Simulation summary

| crystal | symmetry | case | method | remark | ³³S A-tensor eigenvalue with the smallest absolute value [MHz] | ³³S principal hyperfine coupling constant of intermediate magnitude [MHz] | ³³S A-tensor eigenvalue with the largest absolute value [MHz] |
|---|---|---|---|---|---|---|---|
| wurtzite AlN | P63mc | S-Sc pair (S_N–Sc_Al), charge 0, spin 1/2, about Cs symmetry, nucleus: S with 3 Al at 2.19 Å and 1 Sc at 2.39 Å, part of the defect, 2.39 Å from the atom with the most spin | HSE06 hybrid DFT | the isotropic part lacks core polarization | -11.4 | -11.6 | -12.9 |